DFT results

compound, case, functional, remark, BE(Ir 4f7/2) relative to the Fermi edge with single-line experimental calibration [eV], Ir 4f7/2 CLS relative to the substrate component [eV], initial-state component of the Ir 4f7/2 binding energy shift with respect to the substrate line [eV], "Ir 4f7/2 XPS shift due to final-state effects, measured from the substrate's own peak [eV]"
pristine Ir(111), "surface Ir atom (bonded to H and 9 Ir; 0.1 Å above the adsorbate-free surface's top heavy atom) beside the adsorbed product of the step NH3 → NH2* + H* (NH3 dissociates at a bond to H), surface coverage 0.98 nm⁻²", r²SCAN ΔSCF on r²SCAN+rVV10 geometries, the product may have lower forms, 60.57, -0.24, -0.42, 0.18